[r²SCAN + transition-state theory] interstitial H in amorphous In-Hf-Zn oxide (In:Hf:Zn = 3:1:2), 145-atom sample no. 3 (remark: a learned potential made the glass; not checked against measurements): H/D diffusivity ratio, DH/DD, at 100 °C = 1.4, H/D diffusivity ratio, DH/DD, at 200 °C = 1.4, H/D diffusivity ratio, DH/DD, at 300 °C = 1.5, H/D diffusivity ratio, DH/DD, at 400 °C = 1.5
[r²SCAN + transition-state theory] interstitial H in amorphous In-Ga-Zn oxide (In:Ga:Zn = 1:3:2), 168-atom sample no. 8 (remark: a learned potential made the glass; not checked against measurements): H/D diffusivity ratio, DH/DD, at 100 °C = 2.7
[r²SCAN + transition-state theory] H interstitial in an amorphous In-Hf mixed oxide (In:Hf = 5:1 by moles of metal), 155-atom sample no. 2 (remark: a learned potential made the glass; not checked against measurements): H/D diffusivity ratio, DH/DD, at 100 °C = 1.8, H/D diffusivity ratio, DH/DD, at 200 °C = 1.5, H/D diffusivity ratio, DH/DD, at 300 °C = 1.3, H/D diffusivity ratio, DH/DD, at 400 °C = 1.3
[r²SCAN + transition-state theory] H interstitial in an amorphous Ga-Zn mixed oxide (Ga:Zn = 1:2 by moles of metal), 156-atom sample no. 1 (remark: a learned potential made the glass; not checked against measurements): H/D diffusivity ratio, DH/DD, at 100 °C = 2.4, H/D diffusivity ratio, DH/DD, at 200 °C = 2.0